First-principles data

Formula	Case	Functional	Remark	log10 of the forward rate constant in s⁻¹ at 200 °C	log10 of the forward rate constant in s⁻¹ at 300 °C	log10 of the forward rate constant in s⁻¹ at 400 °C
the reaction Al(CH3)2Cl* → Al(CH3)2* + Cl* on Al-terminated RuAl(100) precovered with 2.5 (EtCp) per nm²	1.61 nm² cell	harmonic transition-state theory on rev-vdW-DF2	this method missed its lab check on clean surfaces' barriers; the saddle has no imaginary mode on a rigid slab; the layer rearranges into a higher form than its reference, and a lower one may exist; the search may have missed a lower arrangement of the layer; may be too fast, as any rise to the separated fragments isn't counted	10.6	11.3	11.8
the reaction Ni(CH2CHCH2)(Cp)* → Ni(Cp)* + CH2CHCH2* on Ni-terminated δ-Ni2Si(100) (axes b < a < c) precovered with 7.6 H per nm²	1.05 nm² cell	harmonic transition-state theory on RPBE//rev-vdW-DF2	the layer rearranges into a higher form than its reference, and a lower one may exist; an adsorbate's ring lies on the surface, and has nearly left its metal; close to its periodic image, so may depend on the cell's size; a lower path may have been missed; only an estimate, as no saddle converged; may be too fast, as any rise to the separated fragments isn't counted; the reactant is unbound in this method, so this means little	11.8	12.2	12.5
N(CH3)2 transfer from adsorbed CpAl(N(CH3)2)2 to the Al/Rh-terminated RhAl(110) surface to leave adsorbed CpAl(N(CH3)2)	-	harmonic transition-state theory on rev-vdW-DF2	this method missed its lab check on barriers; an adsorbate's ring lies on the surface, and has nearly left its metal	5.9	7.5	8.6
reaction Ni(CH3CH(CH3)NCHCHNC(CH3)CH3)* → Ni* + CH3CH(CH3)NCHCHNC(CH3)CH3* on Ni/Si-terminated NiSi(010) (axes b < a < c)	-	harmonic transition-state theory on RPBE//rev-vdW-DF2	may include a sideways shift of the top layer, which this method favours; only an estimate, as no saddle converged	4.7	6.2	7.3